{"compound": "LiCu2VS4", "space_group": "P-42m", "system": "temperature: 300", "method": "r²SCAN", "lattice thermal conductivity κL in the c direction at 300 K from the phonon BTE with the r2SCAN functional [W/mK]": 3.88}
{"compound": "Cs2SnGeTe4", "space_group": "P21/c", "system": "temperature: 300", "method": "r2SCAN+rVV10", "lattice thermal conductivity κL in the c direction at 300 K from the phonon BTE with the r2SCAN functional [W/mK]": 0.21}
{"compound": "ZnGaON", "space_group": "P3m1", "system": "temperature: 300", "method": "r²SCAN", "lattice thermal conductivity κL in the c direction at 300 K from the phonon BTE with the r2SCAN functional [W/mK]": 61.45}
{"compound": "Mg2W3O8", "space_group": "P63mc", "system": "temperature: 300", "method": "r²SCAN", "lattice thermal conductivity κL in the c direction at 300 K from the phonon BTE with the r2SCAN functional [W/mK]": 11.34}